Computed values

[DFT-r2SCAN] (100)-oriented monoclinic BaZrGeO5 surface (No. 15), O-terminated, with O and BaZrGeO beneath, from the bulk band edges: ionization energy = 6.5 eV
[DFT-HSE06] Cu3GaAl2Se6 (C2), (111) surface, ending in 3 Se over 3 Al, 3 Se and Ga2Al, from the bulk band edges: ionization energy = 5.9 eV
[DFT-r2SCAN] (010)-oriented monoclinic MgSiAsP surface (No. 9), As-terminated, with Mg beneath, from the bulk band edges: ionization energy = 5.4 eV
[DFT-r2SCAN] PdSeO4 (C2/c), (021) surface, ending in O over half a plane of Pd and Se, from the bulk band edges: ionization energy = 7.4 eV
[r²SCAN+U] KMnF4·H2O (C2/c), (101) surface, ending in K over FH, from the bulk band edges: ionization energy = 6.1 eV
[DFT-HSE06] Fe2TeO6 (P42/mnm), (001) surface, ending in FeO2 over TeO2, from the bulk band edges: ionization energy = 7.1 eV
[r²SCAN+rVV10] (100)-oriented orthorhombic C5H9ErN2O8 surface (No. 20), terminated by a half layer of H6C4, with 2 H beneath, from the bulk band edges (remark: 4f levels left out): ionization energy = 7.2 eV
[r²SCAN+rVV10] (100)-oriented cubic Sr3LaP3 surface (No. 198), terminated by a half layer of P, with SrLa beneath, from the bulk band edges: ionization energy = 3.7 eV
[DFT-HSE06] (10-11)-oriented trigonal Sr2CaO3 surface (No. 164), terminated by a half layer of Sr, with O and Ca beneath, from the bulk band edges: ionization energy = 4.1 eV
[DFT-HSE06] ScIn(AsO4)2 (I-4m2), (101) surface, ending in Sc over 2 O, from the bulk band edges: ionization energy = 7.9 eV
[r²SCAN+rVV10] (101)-oriented orthorhombic InSbS3 surface (No. 62), Sb-terminated, with S and S beneath, from the bulk band edges: ionization energy = 5.0 eV
[DFT-r2SCAN] (100)-oriented orthorhombic Sn2IF3 surface (No. 63), terminated by a half layer of Sn2IF3, with Sn2IF3 beneath, from the bulk band edges: ionization energy = 5.6 eV
[DFT-r2SCAN] NbO(PO4) (P4/n), (001) surface, ending in O (out of NbO) over Nb (out of NbO) and 4 O, from the bulk band edges: ionization energy = 9.3 eV
[r²SCAN+rVV10] (001)-oriented tetragonal Tl6SCl4 surface (No. 128), terminated by a half layer of Cl, with Tl beneath, from the bulk band edges: ionization energy = 5.3 eV
[DFT-r2SCAN] (10-10)-oriented hexagonal LiEu4(CN2)3I3 surface (No. 194), Eu-terminated, with EuN4 beneath, from the bulk band edges: ionization energy = 2.0 eV
[DFT-r2SCAN] Rb2WO4 (C2/m), (001) surface, ending in O over O and Rb, from the bulk band edges: ionization energy = 6.8 eV